The (11-20) face of RbPtO6I [P312, trigonal] (10.4 Å slab) was studied in HSE06 hybrid DFT, where its calculated lowest direct band-gap energy E_dir equals 2.288 eV.
In substituting for Pd (10-fold site) in Hf2VPd2Ni2As4 [Pm] (1 in 6) was studied in GGA-PBEsol, where its DOS within ~0.4 eV of E_F equals 0.516 states/eV per atom, its spin polarization near E_F equals 20.40 %, its total spin magnetic moment of the cell equals 3.488 μ_B and its maximum local spin moment equals 1.375 μ_B.
A neutral vacant N site (VN) (site 4 of 5) in Ta3W5C3N5 [Pm, monoclinic] (simulation box of 32 atoms) was studied in r2SCAN+SOC, where its DOS within ~0.4 eV of E_F equals 0.379 states/eV per atom.
A substitutional Mg impurity at the Mn site (MgMn) in MnPt7 [I4/mmm, tetragonal] (substituted fraction x = 1/4) was studied in GGA-PBEsol (remark: doubtful), where its total spin magnetic moment of the cell equals 5.152 μ_B.